formula & space group & method & result \\
\hline
Rb4AgI2Br & No. 10 & r2SCAN+rVV10 & electron DOS effective mass 1.3 mₑ; Nc at 300 K 3.8e+19 cm⁻³; energy of the next conduction band above the lowest one 0.69 eV; hole effective mass mh* 2.4 mₑ; hole density-of-states effective mass 5.0 mₑ; effective DOS Nv (T = 300 K) 2.8e+20 cm⁻³ \\
Bi2TiO5 & No. 15 & DFT-r2SCAN & electron band mass 1.10 mₑ \\
Ra2CdNpO6 & Fm-3m & r2SCAN+U & E_f -2.82 eV atom⁻¹ \\
Ca2MnB10 & No. 55 & DFT-r2SCAN & electric field gradient (EFG) Vzz at calcium nuclei 0.78 ×10²¹ V/m²; quadrupole asymmetry parameter for calcium 0.78; absolute value of eQV_zz/h at the calcium nucleus 0.767 MHz; highest zero-field quadrupole resonance frequency of the Ca nuclei 0.154 MHz; electric field gradient (EFG) Vzz at manganese nuclei -7.96 ×10²¹ V/m²; quadrupole asymmetry parameter for manganese 0.28 \\
Cu2ZnZrS4 & No. 121 & DFT-r2SCAN & absolute value of eQV_zz/h at the zinc nucleus 0.325 MHz; highest zero-field quadrupole resonance frequency of the Zn nuclei 0.098 MHz; electric field gradient (EFG) Vzz at zirconium nuclei 2.89 ×10²¹ V/m²; quadrupole asymmetry parameter for zirconium 0.00; absolute value of eQV_zz/h at the zirconium nucleus 12.3 MHz; highest zero-field quadrupole resonance frequency of the Zr nuclei 3.69 MHz \\
NbFeRuSn & No. 216 & DFT-r2SCAN & distance between the nearest iron and tin atoms 2.73 Å; distance between the nearest niobium and iron atoms 2.73 Å; distance between the nearest niobium and ruthenium atoms 2.73 Å \\
Sr2AsN2 & No. 12 & DFT-r2SCAN & C46 -4.3 GPa \\
CsSr2TaO5 & No. 71 & DFT-r2SCAN & electron DOS effective mass 1.9 mₑ; Nc at 300 K 6.4e+19 cm⁻³; energy of the next conduction band above the lowest one 0.00 eV; hole effective mass mh* 5.7 mₑ; hole density-of-states effective mass 11 mₑ; effective DOS Nv (T = 300 K) 9.7e+20 cm⁻³ \\
K5SrTaP4 & No. 9 & r2SCAN+rVV10 & E_f -0.78 eV atom⁻¹ \\
RbAgBaBr4 & No. 11 & r2SCAN + spin-orbit coupling & VB spin splitting 0.00 meV; k-linear spin-splitting coefficient of the valence band 0.00 eV Å; CB spin splitting 0.00 meV; spin-splitting coefficient α for conduction electrons 0.00 eV Å \\
C18H24F12N8NiP2 & P-1 & r2SCAN+rVV10 & E_f -0.69 eV atom⁻¹ \\
C7H17Cl2F3N2O4Pt & No. 2 & r2SCAN+rVV10 & mean net atomic charge of N from Bader analysis -1.03 e; mean net atomic charge of H from Bader analysis 0.19 e; mean net atomic charge of Pt from Bader analysis 1.34 e; mean net atomic charge of C from Bader analysis 0.75 e; mean net atomic charge of O from Bader analysis -1.17 e; mean net atomic charge of Cl from Bader analysis -0.49 e \\
GeI2O6F2 & P21 & r2SCAN+rVV10 & theoretical min. direct gap 4.26 eV; theoretical Eg (with SOC) 4.12 eV \\
Mg2CuGe & No. 11 & DFT-r2SCAN & cell volume per atom 17.2 A^3/atom \\
YZrRh & No. 189 & DFT-r2SCAN & distance between the nearest zirconium and rhodium atoms 2.62 Å; distance between the nearest yttrium and rhodium atoms 2.88 Å \\
BaAu6Sn8 & No. 148 & DFT-r2SCAN & D(EF) 0.44 per eV per atom \\